Formula; System; Theory; Remark; Weight of the assigned motion in the band [%]
otherwise H-passivated Si(001)-(2×1) surface; band of the rock of SiH3 bonded to Si (2 modes per cell) at the reacting site after the step Si2H6(g) → SiH3* + SiH3* (at the two atoms of one dimer (bare Si and bare Ge)), 2.4 nm² cell; r2SCAN+rVV10; the product may have lower forms; 79
bare α-quartz SiO2(0001), closed by siloxane bridges; "band of the antisymmetric deformation of CH3 bonded to C (mixed with the scissor of CH2 bonded to C and N; antisymmetric deformation of CH3 bonded to N; 10 modes per cell) at the reacting site after the step Hf(NEtMe)4 → Hf(NEtMe)3* + NEtMe*, 1.4 nm² cell"; r2SCAN+rVV10; the product may have lower forms; 57
HfO2(-111) (monoclinic, hydroxylated, terminal OH 2.3/nm², bridging OH 2.3/nm²); "band of the torsion of OH bonded to Hf (mixed with the Hf-O stretch of OH bonded to Hf; one mode per cell) at the reacting site before the step OH* + EtSH → SEt* + H2O, 1.3 nm² cell"; r2SCAN+rVV10; -; 66
uncovered (0001) face of ruthenium; "band of the bend of NH bonded to N and two Ru (the lower in wavenumber of 2 such; one mode per cell) at the reacting site after the step N2H4 → NHNH2* + H* (N2H4 dissociates at a bond to H), 1.0 nm² cell"; r2SCAN+rVV10; the product may have lower forms; 76